Crystal; Symmetry; Theory; Result
InTeS; P21/c, #14; r2SCAN+rVV10; elastic constant (C46) -0.2 GPa
MgCr3(SO4)3(SeO4)3; P1; DFT-HSE06; calculated band gap 1.46 eV
ordered Cs0.5Rb1.5InBr3; C2/m, #12; r2SCAN+rVV10 shifted to the HSE06 gap; "onset of direct absorption at 1 per μm 3.93 eV; calculated onset above band gap 0.11 eV; onset of direct absorption at 10 per μm 4.36 eV; direct absorption at 589 nm 0.00 per μm; efficiency of an ideal solar cell 0.5 μm thick by direct absorption 0.1 %"
LiLuPdSi; F-43m; DFT-r2SCAN; "electron density of states mass 1.8 m_e; effective density of conduction states at 300 K 6.1e+19 per cm³; distance to the next conduction band 1.69 eV; hole mass 0.25 m_e; hole density of states mass 1.4 m_e; effective density of valence states at 300 K 4e+19 per cm³"
SrY2Ag; P4mm, #99; DFT-r2SCAN; "elastic constant (C11) 68.9 GPa; elastic constant (C12) 11.3 GPa; elastic constant (C13) 23.4 GPa; elastic constant (C33) 61.8 GPa; elastic constant (C44) 18.7 GPa; elastic constant (C66) 17.6 GPa"
SrSn3Se4; Cmmm, #65; r2SCAN+rVV10; "field gradient Vzz (Sr) -0.37 ×10²¹ V/m²; field gradient's asymmetry (Sr) 0.37; quadrupole coupling size (Sr) 2.69 MHz; highest NQR line (Sr) 0.444 MHz"
VAt2; P-3m1, #164; r2SCAN+rVV10; mean electron effective mass 2.00 electron masses
BaPdP; P213; DFT-r2SCAN; "plasma frequency 1.53 eV; rms Fermi velocity 2.73 ×10⁵ m/s; resistivity times mean free path 62.6 ×10⁻¹⁶ Ω m²"
CaIr3Ge7; R-3c, #167; DFT-r2SCAN; calculated band gap with spin-orbit coupling 0.00 eV
Gd2Cu(SO4)2(TeO3)2; P-1, #2; r2SCAN+U; Curie Weiss temperature -0.031 K
Pd13Se2; P-1; DFT-r2SCAN; resistivity times mean free path along worst axis 19.5 ×10⁻¹⁶ Ω m²
YAgF4; I41md, #109; DFT-r2SCAN; "electrons per atom (filled shells, Ag 4d) 9.9; band centre from the valence band top (filled shells, Ag 4d) -1.00 eV; electrons per atom (filled shells, Y 4d) 0.9; band centre from the valence band top (filled shells, Y 4d) -5.03 eV; electrons per atom (filled shells, F 2p) 5.6; band centre from the valence band top (filled shells, F 2p) -4.34 eV"